Ni12Pt2Ge7 [#174] by r2SCAN → formation energy -0.24 eV per atom
TcOCl4 [#14] by r2SCAN+rVV10 → formation energy -1.00 eV per atom
Y5ScIn6 [Immm] by r2SCAN → formation energy -0.58 eV per atom
Ag5In4 [#2] by r2SCAN → formation energy 0.00 eV per atom
half-Heusler HoNiBi by r2SCAN → formation energy -0.77 eV per atom
CeMnSbO [P4/nmm] by r2SCAN → formation energy -1.96 eV per atom
La3PtSi2 [#62] by r2SCAN → formation energy -0.95 eV per atom
Ca3Ir4Ge4 [Immm] by r2SCAN → formation energy -0.70 eV per atom
tricalcium diantimonide (Ca3Sb2) [#62] by r2SCAN+rVV10 → formation energy -1.22 eV per atom [observed: Ca3Sb2 (phase not stated): formation enthalpy = -174 kcal/mol (298 K)]
Rb4AgCl6 [#128] by r2SCAN+rVV10 → formation energy -1.83 eV per atom
TiMnPt2 [#47] by r2SCAN → formation energy -0.87 eV per atom
Na4CuPt3O8 [#12] by r2SCAN → formation energy -1.14 eV per atom